Computed values

2×1-reconstructed silicon (001) surface passivated with hydrogen, neutral In atom on Si's site, 2.36 nm² surface cell by RPBE//r²SCAN+rVV10 (remark: r2SCAN+rVV10 missed its lab check) => segregation energy from the ninth atomic layer to the sixth atomic layer (negative if favourable) -0.05 eV, segregation energy from the ninth atomic layer to the top atomic layer, with that site's H gone to the gas as ½ H2 (negative if favourable) -0.78 eV